Ag3Au4Pd (I4/mmm, no. 139), +2.4% biaxial strain in the (001) plane, other dimensions held by HSE06 => density of states within about 0.2 eV of the Fermi level 0.280 states/eV per atom, energy relative to the unstrained cell 14.29 meV/atom, mean in-plane stress, positive in tension 5.268 GPa
rock-salt VN (Fm-3m), at 16 GPa by r2SCAN => density of states within about 0.2 eV of the Fermi level 0.755 states/eV per atom, mean Fermi velocity 4.725 10⁵ m/s
InFeY (C2/m, no. 12) by HSE06 (remark: doubtful: it relaxed to a cell whose proportions differ from the given one's by over 8%) => density of states within about 0.2 eV of the Fermi level 0.418 states/eV per atom, spin polarisation near the Fermi level 2.89 %, largest spin moment on one atom 2.935 μB
FeIrMnGa (F-43m) by optB88-vdW => density of states within about 0.2 eV of the Fermi level 0.773 states/eV per atom, mean Fermi velocity 3.007 10⁵ m/s, spin polarisation near the Fermi level -46.62 %, largest spin moment on one atom 2.940 μB
orthorhombic NiGe (Pnma), +2% biaxial strain in the (001) plane, other dimensions held by LDA => density of states within about 0.2 eV of the Fermi level 0.307 states/eV per atom
Pd3Pt3Y2 (Pmmm, no. 47) by HSE06 => density of states within about 0.2 eV of the Fermi level 0.291 states/eV per atom
MoMn2N (R3m, no. 160), +2% biaxial strain in the (11-20) plane, other dimensions held by HSE06 => density of states within about 0.2 eV of the Fermi level 0.416 states/eV per atom, spin polarisation near the Fermi level -1.11 %, largest spin moment on one atom 3.099 μB
MnBi2O6 (P-31m) by r2SCAN+rVV10 => density of states within about 0.2 eV of the Fermi level 0.324 states/eV per atom, spin polarisation near the Fermi level -4.04 %, largest spin moment on one atom 2.948 μB
Bi2InCo2 (P21/m, no. 11) by PBEsol (remark: doubtful) => density of states within about 0.2 eV of the Fermi level 0.812 states/eV per atom
CaLa2Zn6 (P6/mmm), -1.5% uniaxial strain along [0001] by r2SCAN => density of states within about 0.2 eV of the Fermi level 0.650 states/eV per atom, energy relative to the unstrained cell 0.860 meV/atom, uniaxial stress, positive in tension -0.577 GPa
PtHfTe4 (P2/m, no. 10) by vdW-DF2 => density of states within about 0.2 eV of the Fermi level 0.326 states/eV per atom
CuRuW (I4mm, no. 107) by LDA => density of states within about 0.2 eV of the Fermi level 0.935 states/eV per atom, mean Fermi velocity 2.185 10⁵ m/s
PbPd7 (Fm-3m, no. 225) by r2SCAN => density of states within about 0.2 eV of the Fermi level 1.184 states/eV per atom
Sn2CuAuPd4 (Pmmm, no. 47), -1.5% biaxial strain in the (001) plane by r2SCAN => density of states within about 0.2 eV of the Fermi level 0.525 states/eV per atom, energy relative to the unstrained cell 3.677 meV/atom, mean in-plane stress, positive in tension -2.615 GPa
NiOsSc2 (P4/mmm, no. 123) by PBEsol (remark: doubtful) => density of states within about 0.2 eV of the Fermi level 0.354 states/eV per atom
RhIrMnV (Pmmm, no. 47) by r2SCAN (remark: doubtful) => density of states within about 0.2 eV of the Fermi level 0.944 states/eV per atom, mean Fermi velocity 3.538 10⁵ m/s, spin polarisation near the Fermi level -29.58 %, shear modulus (Hill average) 107.7 GPa, Young's modulus (Hill average) 275.7 GPa, largest spin moment on one atom 3.420 μB
Mn3MoS4 (P-43m, no. 215) by SOGGA (remark: doubtful) => density of states within about 0.2 eV of the Fermi level 0.593 states/eV per atom, spin polarisation near the Fermi level 88.24 %, largest spin moment on one atom 3.093 μB
PdTiSi (P-62m, no. 189) by PBEsol => density of states within about 0.2 eV of the Fermi level 0.556 states/eV per atom, shear modulus (Hill average) 88.11 GPa, Young's modulus (Hill average) 227.6 GPa, energy relative to the Pnma structure 36.59 meV/atom, Poisson's ratio (Hill average) 0.291, longitudinal speed of sound in a polycrystal 6.555 km/s
CaCoNiGe2 (I-4m2) by PBEsol => density of states within about 0.2 eV of the Fermi level 0.650 states/eV per atom, spin polarisation near the Fermi level 2.58 %, shear modulus (Hill average) 51.98 GPa, Young's modulus (Hill average) 133.0 GPa, elastic constant C11 168.6 GPa, elastic constant C12 46.86 GPa
Sr2CuPd3P4 (P-4m2), +1.5% biaxial strain in the (001) plane by vdW-DF-C09 (remark: doubtful) => density of states within about 0.2 eV of the Fermi level 0.386 states/eV per atom
MoTaAsSb (Imm2, no. 44) by LAK => density of states within about 0.2 eV of the Fermi level 0.364 states/eV per atom, mean Fermi velocity 4.369 10⁵ m/s
AgAu4Pd (F-43m, no. 216) by MS-B86bl => density of states within about 0.2 eV of the Fermi level 0.325 states/eV per atom
Co2N (P42/mnm) by v2-sregTM => density of states within about 0.2 eV of the Fermi level 0.868 states/eV per atom
VZrBaSrO6 (F-43m, no. 216) by PBEsol => density of states within about 0.2 eV of the Fermi level 0.316 states/eV per atom, spin polarisation near the Fermi level 88.07 %, largest spin moment on one atom 0.878 μB